Computed values

Formula & Symmetry & Case & Theory & Remark & Result \\
\hline
SrGa4O7 & C2/c & - & HSE06 & - & calculated bandgap 4.35 eV \\
RbBSe3 (100) surface & P2_1/c & - & r2SCAN & - & surface energy γ 0.16 J m⁻² \\
W15MnB16 & C2 & - & r2SCAN & - & average volume per atom 10.3 Å³/atom \\
ScHfSn & P6_3/mmc & - & r2SCAN & - & magnetic moment 0.22 Bohr magnetons per atom \\
Dy6TmS8 & Fm-3m & - & r2SCAN & - & average volume per atom 22.1 Å³/atom \\
YSbSe3 & Pnma & - & the study of doping limits (r2SCAN+rVV10, against HSE06's band edges) & - & p-type Fermi-level pinning energy above the valence-band maximum -0.13 eV; n-type pinning energy below the CBM 0.95 eV; max(n-type doping limit below CBM, p-type doping limit above VBM) 0.95 eV \\
Bi12In3CrO28 & P1 & - & r2SCAN & the magnetic order is undecided & magnetic moment 0.02 Bohr magnetons per atom \\
Sc5SbTe5 & C2/m & - & r2SCAN & - & average volume per atom 27.4 Å³/atom \\
Nb6AuSb (211) surface & Pm-3 & - & r2SCAN & - & surface energy γ 1.96 J m⁻² \\
TlNbO4 & P2/c & (11-1) surface & r2SCAN & - & surface energy γ 0.81 J m⁻² \\
Co14Au (100) surface & P4_2/mnm & - & r2SCAN & - & surface energy γ 2.03 J m⁻² \\
Gd7Ni8SbO16 & P-1 & - & r2SCAN & - & average volume per atom 16.0 Å³/atom \\